formula & system & method & remark & result \\
\hline
a free-standing (-111) film of 2 cation layers cut from monoclinic (P21/c) ZrO2 & with 4 H2O taken up on each face per 44 Å² cell & r²SCAN+rVV10 & not checked against measurements & interlayer spacing between cation layers 1 and 2 (numbered from the surface, averaged over both faces) 3.151 Å \\
slab model of the monoclinic HfO$_{2}$ (111) surface (P21/c, free-standing, 8 cation layers) & in-plane lattice relaxed, with areas as cut, bare & r²SCAN+rVV10 & not checked against measurements & interlayer spacing between cation layers 1 and 2 (numbered from the surface, averaged over both faces) 2.820 Å; interlayer spacing between cation layers 2 and 3 (numbered from the surface, averaged over both faces) 2.833 Å; interlayer spacing between cation layers 3 and 4 (numbered from the surface, averaged over both faces) 2.832 Å; interlayer spacing between cation layers 4 and 5 (numbered from the surface, averaged over both faces) 2.831 Å \\